| crystal | space group | system | theory | remark | result |
|---|---|---|---|---|---|
| anatase (titanium dioxide) | - | substitutional nitrogen on the oxygen site, net spin 1 μB at charge +2 and 0 μB at charge +1, in a metastable form at charge +2 | r²SCAN + one-dimensional multiphonon theory with HSE06 coupling | one charge is never the lowest (negative U); the host also self-traps holes; from an extrapolated curve; such values missed their lab check badly, and real capture can be far faster | direct non-radiative multiphonon capture cross-section for holes at 300 K, defect initially in charge state +1 1.2e-16 cm² |
| HfZrO4 | Pc | Sc on Hf's site next to a vacancy of O, on the O site with 2 Hf + 2 Zr neighbours at a mean 2.19 Å, net spin 0 μB at charge -1 and 1 μB at charge -2 | DD-r²SCAN + one-dimensional multiphonon theory with HSE06 coupling | the pair isn't bound at some charges; from an extrapolated curve; such values missed their lab check badly, and real capture can be far faster | σ_n (direct multiphonon, 300 K, q = -1) 4.6e-16 cm² |
| wurtzite zinc oxide | - | substitutional indium on the zinc site complexed with a zinc vacancy, net spin 1 μB at charge 0 and 0 μB at charge -1 | HISS + one-dimensional multiphonon theory with HSE06 coupling | such values missed their lab check badly, and real capture can be far faster | σ_n (direct multiphonon, 300 K, q = 0) 2.8e-19 cm² |
| beta-gallium oxide | - | substitutional bismuth on the gallium site, on the Ga site with 6 O neighbours at a mean 2.00 Å, net spin 1 μB at charge +1 and 0 μB at charge 0 | DD-r²SCAN + one-dimensional multiphonon theory with HSE06 coupling | other routes probably dominate; such values missed their lab check badly, and real capture can be far faster | σ_n (direct multiphonon, 300 K, q = +1) 6.6e-19 cm² |
| ZB gallium arsenide | - | interstitial iron atom, net spin 4 μB at charge +2 and 3 μB at charge +1, in a metastable form at charge +1 | r²SCAN + one-dimensional multiphonon theory with HSE06 coupling | from an extrapolated curve; such values missed their lab check badly, and real capture can be far faster | direct non-radiative multiphonon capture cross-section for holes at 300 K, defect initially in charge state +1 1.5e-16 cm² |
| w-aluminum nitride | - | substitutional calcium on the aluminum site complexed with an aluminum vacancy, net spin 1 μB at charge +1 and 0 μB at charge 0 | r²SCAN + one-dimensional multiphonon theory with HSE06 coupling | the same atoms are lower as another defect; such values missed their lab check badly, and real capture can be far faster | direct non-radiative multiphonon capture cross-section for holes at 300 K, defect initially in charge state 0 4.6e-18 cm² |
| baddeleyite-type hafnium oxide | - | substitutional carbon on the oxygen site complexed with substitutional lanthanum on the hafnium site, on the O site with 4 Hf neighbours at a mean 2.20 Å, net spin 0 μB at charge -1 and 1 μB at charge -2, in a metastable form at charge -2 | HISS + one-dimensional multiphonon theory with HSE06 coupling | a lower electronic state was found; from an extrapolated curve; such values missed their lab check badly, and real capture can be far faster | σ_n (direct multiphonon, 300 K, q = -1) 2.4e-18 cm² |
| alpha-alumina | R-3c | substitutional yttrium on the aluminum site complexed with an oxygen vacancy, net spin 1 μB at charge +1 and 0 μB at charge 0 | HISS + one-dimensional multiphonon theory with HSE06 coupling | other routes probably dominate; such values missed their lab check badly, and real capture can be far faster | σ_n (direct multiphonon, 300 K, q = +1) 2.7e-23 cm² |
| 4H-SiC | P63mc | P on C's site next to interstitial H, on the quasi-cubic site of C, net spin 1 μB at charge +1 and 0 μB at charge 0, in a metastable form at charge +1 | HSE06 + one-dimensional multiphonon theory | one charge is never the lowest (negative U); near or past the s-wave limit, so it only shows fast capture; such values missed their lab check badly, and real capture can be far faster | direct non-radiative multiphonon capture cross-section for holes at 300 K, defect initially in charge state 0 3.7e-14 cm²; direct non-radiative multiphonon capture cross-section for holes at 150 K, defect initially in charge state 0 5.3e-14 cm²; direct non-radiative multiphonon capture cross-section for holes at 450 K, defect initially in charge state 0 2.9e-14 cm²; C_p (300 K, direct multiphonon capture, defect charge q = 0 before capture) 3.4e-07 cm³/s; activation energy of the hole capture cross section near 300 K for charge state 0 -0.01 eV |
| diamond cubic silicon | Fd-3m | substitutional gold complexed with substitutional nitrogen, net spin 1 μB at charge +1 and 2 μB at charge 0 | HISS + one-dimensional multiphonon theory with HSE06 coupling | the spin is unsure; from an extrapolated curve; such values missed their lab check badly, and real capture can be far faster | direct non-radiative multiphonon capture cross-section for holes at 300 K, defect initially in charge state 0 8.5e-15 cm² |
| rutile tin dioxide | - | substitutional silicon on the tin site, net spin 1 μB at charge +1 and 0 μB at charge 0 | r²SCAN + one-dimensional multiphonon theory with HSE06 coupling | one charge would lose its carrier to a band; from an extrapolated curve; such values missed their lab check badly, and real capture can be far faster | direct non-radiative multiphonon capture cross-section for holes at 300 K, defect initially in charge state 0 2.7e-17 cm² |
| zinc-blende gallium antimonide | - | substitutional oxygen on the antimony site, net spin 1 μB at charge 0 and 0 μB at charge -1, in a metastable form at charge -1 | HISS + one-dimensional multiphonon theory with HSE06 coupling | one charge is never the lowest (negative U); from an extrapolated curve; such values missed their lab check badly, and real capture can be far faster | direct non-radiative multiphonon capture cross-section for holes at 300 K, defect initially in charge state -1 2e-15 cm² |